First-principles data

[r²SCAN] orthorhombic Ge2MnSc in Immm, #71: heat of formation = -0.55 eV/atom
[r²SCAN] tetragonal AcPt2Si2 in P4/nmm, #129: 6d orbital population per Ac atom (occupied states) = 2.4, occupied Ac 6d band centre relative to E_F = -3.45 eV, 5f orbital population per Ac atom (occupied states) = 0.5, occupied Ac 5f band centre relative to E_F = -3.76 eV, 5d orbital population per Pt atom (occupied states) = 8.9, occupied Pt 5d band centre relative to E_F = -4.10 eV